Relaxed structures from a DFT study of the gas-phase protolysis HfH2(CH3O)2 + H2 → HfH3(CH3O) + CH3OH

They can include metastable forms and fragments. Learned potentials proposed many of the starting structures.

The products' complex (2 C, 10 H, 1 Hf and 2 O atoms, singlet), relaxed in ωB97X-D3(BJ):
15
pbc="F F F"
Hf 0.245 -0.102 0.126
C 3.375 0.827 0.574
H 3.43 1.874 0.916
H 3.953 0.733 -0.361
H 3.839 0.183 1.34
O 2.045 0.453 0.362
C -2.934 -0.389 -0.823
H -2.46 -0.012 -1.739
H -3.674 -1.159 -1.087
H -3.411 0.444 -0.285
O -1.882 -0.966 -0.033
H 0.24 -0.565 -1.698
H -0.685 1.496 0.476
H -2.215 -1.38 0.772
H 0.134 -1.437 1.46
